Simulation summary

Q: What does PBEsol give for Si: the Si(001) surface with 1 B and 2 Ga added, structure cca769?
A: The ΔE vs. initial structure is -2.93 eV.